Computed values

Within DD-r2SCAN + one-dimensional multiphonon theory with HSE06 coupling, N on O's site next to a vacancy of O in bixbyite In2O3 (Ia-3) (net spin 1 μB at charge +2 and 0 μB at charge +1, in a metastable form at charge +2) (remark: one charge is never the lowest (negative U); other routes probably dominate; such values missed their lab check badly, and real capture can be far faster) is found to have a σn(T = 300 K) for direct multiphonon capture of an electron at a defect of charge +2 of 5.8e-17 cm². The Ca_Ga defect in monoclinic gallia (Ga site, CN = 6 (O), d_avg = 2.00 Å, M = 2 μB (q = +1), 1 μB (q = 0), metastable at q = 0) was studied in HSE06 + one-dimensional multiphonon theory (remark: the carrier changes its orbital on the way; the host also self-traps holes; from an extrapolated curve; such values missed their lab check badly, and real capture can be far faster), where its σp (direct multiphonon, 300 K, q = 0) equals 1.7e-15 cm², its σp (direct multiphonon, 150 K, q = 0) equals 1.4e-15 cm², its σp (direct multiphonon, 450 K, q = 0) equals 2e-15 cm², its hole capture coefficient Cp at 300 K by direct multiphonon capture, initial charge state 0 equals 1e-08 cm³/s and its activation energy of the hole capture cross section near 300 K for charge state 0 equals 0.01 eV. Ga on Ge's site next to In on Ge's site in diamond-cubic Ge (Fd-3m) (net spin 1 μB at charge -1 and 0 μB at charge -2) was studied in DD-r2SCAN + one-dimensional multiphonon theory with HSE06 coupling (remark: the pair isn't bound at some charges; such values missed their lab check badly, and real capture can be far faster), where its σn(T = 300 K) for direct multiphonon capture of an electron at a defect of charge -1 equals 1.5e-17 cm². Within r2SCAN + one-dimensional multiphonon theory with HSE06 coupling, Hg on Mg's site in MgO (Fm-3m) (net spin 1 μB at charge -1 and 0 μB at charge -2) (remark: such values missed their lab check badly, and real capture can be far faster) is found to have a σn(T = 300 K) for direct multiphonon capture of an electron at a defect of charge -1 of 5.3e-16 cm². Within r2SCAN + one-dimensional multiphonon theory with HSE06 coupling, the P_C–As_Si pair in 4H-carborundum (hk pair with h on the C sublattice and k on the Si sublattice, net magnetic moment 1 μB when the charge is +1 and 0 μB when it is 0) (remark: one charge is never the lowest (negative U); the same atoms are lower as another defect; other routes probably dominate; such values missed their lab check badly, and real capture can be far faster) is found to have a σp (direct multiphonon, 300 K, q = 0) of 3.3e-22 cm². Within HSE06 + one-dimensional multiphonon theory, the Mg_Sn defect in rutile stannic oxide (net spin moment: 2 μB for charge 0, 1 μB for charge -1) (remark: the carrier changes its orbital on the way; from an extrapolated curve; near or past the s-wave limit, so it only shows fast capture; such values missed their lab check badly, and real capture can be far faster) is found to have a σp (direct multiphonon, 300 K, q = -1) of 4.7e-13 cm², a σp (direct multiphonon, 150 K, q = -1) of 1.1e-12 cm², a σp (direct multiphonon, 450 K, q = -1) of 2.7e-13 cm², a hole capture coefficient Cp at 300 K by direct multiphonon capture, initial charge state -1 of 4.6e-06 cm³/s and an activation energy of the hole capture cross section near 300 K for charge state -1 of -0.03 eV. Within r2SCAN + one-dimensional multiphonon theory with HSE06 coupling, the Va_O–N_O pair in sapphire (aluminium oxide) (net spin moment: 0 μB for charge +1, 1 μB for charge 0) (remark: such values missed their lab check badly, and real capture can be far faster) is found to have a σp (direct multiphonon, 300 K, q = 0) of 5.3e-24 cm². Within r2SCAN + one-dimensional multiphonon theory with HSE06 coupling, the Bi_La defect in A-type lanthanum(III) oxide (M_tot = 0 μ_B at q = 0, M_tot = 1 μ_B at q = -1, metastable state at q = 0) (remark: one charge is never the lowest (negative U); from an extrapolated curve; other routes probably dominate; such values missed their lab check badly, and real capture can be far faster) is found to have a σn(T = 300 K) for direct multiphonon capture of an electron at a defect of charge 0 of 2e-17 cm². Within HISS + one-dimensional multiphonon theory with HSE06 coupling, Au on Si's site next to Ga on Si's site in diamond cubic Si (Fd-3m) (net spin 1 μB at charge -1 and 0 μB at charge -2) (remark: such values missed their lab check badly, and real capture can be far faster) is found to have a σn(T = 300 K) for direct multiphonon capture of an electron at a defect of charge -1 of 3e-17 cm². Within r2SCAN + one-dimensional multiphonon theory with HSE06 coupling, the Va_Al–Zn_Al pair in aluminium nitride (AlN) (net spin moment: 3 μB for charge -1, 2 μB for charge -2) (remark: the spin is unsure; the pair isn't bound at some charges; from an extrapolated curve; other routes probably dominate; such values missed their lab check badly, and real capture can be far faster) is found to have a σp (direct multiphonon, 300 K, q = -2) of 4.5e-19 cm². Within HISS + one-dimensional multiphonon theory with HSE06 coupling, In on Ga's site next to interstitial N in wurtzite GaN (P63mc) (net spin 1 μB at charge +2 and 2 μB at charge +1) (remark: the pair isn't bound at some charges; depends on where the coupling is taken; such values missed their lab check badly, and real capture can be far faster) is found to have a σp (direct multiphonon, 300 K, q = +1) of 2.8e-17 cm². Within HSE06 + one-dimensional multiphonon theory, the O_i–Zr_Si pair in alpha-quartz silicon dioxide (net spin moment: 1 μB for charge +1, 0 μB for charge 0) (remark: it has rearranged away from the named sites; one vibration describes it poorly; near or past the s-wave limit, so it only shows fast capture; such values missed their lab check badly, and real capture can be far faster) is found to have a σp (direct multiphonon, 300 K, q = 0) of 1.8e-14 cm², a σp (direct multiphonon, 150 K, q = 0) of 2.7e-14 cm², a σp (direct multiphonon, 450 K, q = 0) of 1.4e-14 cm², a hole capture coefficient Cp at 300 K by direct multiphonon capture, initial charge state 0 of 1e-07 cm³/s and an activation energy of the hole capture cross section near 300 K for charge state 0 of -0.02 eV. Within r2SCAN + one-dimensional multiphonon theory with HSE06 coupling, interstitial H in cubic Y2O3 (Ia-3) (net spin 1 μB at charge 0 and 0 μB at charge -1, in a metastable form at charge 0) (remark: one charge is never the lowest (negative U); such values missed their lab check badly, and real capture can be far faster) is found to have a σn(T = 300 K) for direct multiphonon capture of an electron at a defect of charge 0 of 9.1e-23 cm². The W_Hf defect in ferroelectric orthorhombic hafnium dioxide (net spin moment: 1 μB for charge +1, 2 μB for charge 0) was studied in r2SCAN + one-dimensional multiphonon theory with HSE06 coupling (remark: other routes probably dominate; such values missed their lab check badly, and real capture can be far faster), where its σn(T = 300 K) for direct multiphonon capture of an electron at a defect of charge +1 equals 6.7e-19 cm². Within HSE06 + one-dimensional multiphonon theory, the Va_N–C_N pair in beta-trisilicon tetranitride (P6_3/m) (N sites with 3 Si ligands, mean bond length 1.73 Å, and 3 Si ligands, mean bond length 1.74 Å, net spin moment 0 μB when the charge is +2 and 1 μB when it is +1, metastable geometry at charge +1) (remark: one charge is never the lowest (negative U); from an extrapolated curve; other routes probably dominate; depends on where the coupling is taken; such values missed their lab check badly, and real capture can be far faster) is found to have a σn(T = 300 K) for direct multiphonon capture of an electron at a defect of charge +2 of 2.3e-20 cm², a σn(T = 150 K) for direct multiphonon capture of an electron at a defect of charge +2 of 1.7e-21 cm², a σn(T = 450 K) for direct multiphonon capture of an electron at a defect of charge +2 of 2.8e-19 cm², a direct multiphonon electron capture coefficient at 300 K for the defect in charge state +2 of 3.2e-13 cm³/s and an Ea of the electron capture cross section around 300 K, defect initially in charge state +2 of 0.14 eV. Within HISS + one-dimensional multiphonon theory with HSE06 coupling, the Rh_i defect in gallium(III) arsenide (GaAs) (net spin moment: 1 μB for charge 0, 0 μB for charge -1) (remark: one vibration describes it poorly; other routes probably dominate; such values missed their lab check badly, and real capture can be far faster) is found to have a σn(T = 300 K) for direct multiphonon capture of an electron at a defect of charge 0 of 4.9e-23 cm². The Va_O defect in rutile titania (P4_2/mnm) (net spin moment: 0 μB for charge +2, 1 μB for charge +1) was studied in HSE06 + one-dimensional multiphonon theory (remark: depends on the cell's size; from an extrapolated curve; other routes probably dominate; such values missed their lab check badly, and real capture can be far faster), where its σn(T = 300 K) for direct multiphonon capture of an electron at a defect of charge +2 equals 3.3e-16 cm², its σn(T = 150 K) for direct multiphonon capture of an electron at a defect of charge +2 equals 3.2e-16 cm², its σn(T = 450 K) for direct multiphonon capture of an electron at a defect of charge +2 equals 3.6e-16 cm², its direct multiphonon electron capture coefficient at 300 K for the defect in charge state +2 equals 4e-09 cm³/s and its Ea of the electron capture cross section around 300 K, defect initially in charge state +2 equals 0.01 eV. Within r2SCAN + one-dimensional multiphonon theory with HSE06 coupling, the Ga_Zr defect in monoclinic zirconium oxide (M_tot = 2 μ_B at q = +1, M_tot = 1 μ_B at q = 0, metastable state at q = 0) (remark: the same atoms are lower as another defect; the host also self-traps holes; from an extrapolated curve; such values missed their lab check badly, and real capture can be far faster) is found to have a σp (direct multiphonon, 300 K, q = 0) of 1.2e-17 cm². Within r2SCAN + one-dimensional multiphonon theory with HSE06 coupling, the B_N defect in h-boron nitride (net spin moment: 1 μB for charge -1, 0 μB for charge -2) (remark: one vibration describes it poorly; the repulsion is overstated; such values missed their lab check badly, and real capture can be far faster) is found to have a σn(T = 300 K) for direct multiphonon capture of an electron at a defect of charge -1 of 2.6e-19 cm². The Re_Cd defect in cadmium(II) telluride (CdTe) (net spin moment: 1 μB for charge +2, 0 μB for charge +1) was studied in DD-r2SCAN + one-dimensional multiphonon theory with HSE06 coupling (remark: other routes probably dominate; such values missed their lab check badly, and real capture can be far faster), where its σp (direct multiphonon, 300 K, q = +1) equals 5e-23 cm². Hf-site vanadium in zircon-type hafnium orthosilicate (net spin moment: 2 μB for charge -1, 3 μB for charge -2) was studied in r2SCAN + one-dimensional multiphonon theory with HSE06 coupling (remark: from an extrapolated curve; the repulsion is overstated; such values missed their lab check badly, and real capture can be far faster), where its σn(T = 300 K) for direct multiphonon capture of an electron at a defect of charge -1 equals 1.8e-20 cm². The Va_C–B_C pair in diamond (carbon) (net spin moment: 2 μB for charge -1, 1 μB for charge -2) was studied in DD-r2SCAN + one-dimensional multiphonon theory with HSE06 coupling (remark: the pair isn't bound at some charges; from an extrapolated curve; other routes probably dominate; such values missed their lab check badly, and real capture can be far faster), where its σn(T = 300 K) for direct multiphonon capture of an electron at a defect of charge -1 equals 1.6e-24 cm². Within HISS + one-dimensional multiphonon theory with HSE06 coupling, the Va_O–Ga_Hf pair in ordered Hf0.5Zr0.5O2 (Pc) (O site, 2 Hf + 1 Zr neighbours at a mean 2.11 Å, net moment 1 μB at charge 0 and 0 μB at charge -1) (remark: one charge is never the lowest (negative U); one vibration describes it poorly; such values missed their lab check badly, and real capture can be far faster) is found to have a σn(T = 300 K) for direct multiphonon capture of an electron at a defect of charge 0 of 1.2e-17 cm². Within HISS + one-dimensional multiphonon theory with HSE06 coupling, the Ge_Al defect in aluminium arsenide (AlAs) (net spin moment: 0 μB for charge +1, 1 μB for charge 0) (remark: other routes probably dominate; such values missed their lab check badly, and real capture can be far faster) is found to have a σn(T = 300 K) for direct multiphonon capture of an electron at a defect of charge +1 of 6.1e-19 cm².